1. PH₂* on Ru(0001): rev-vdW-DF2 sum of net atomic Bader charges over the adsorbate -0.16 e, Δφ on adsorption at 1.02 nm² per adsorbate -0.12 eV, highest harmonic vibrational frequency of the adsorbate 1493 1/cm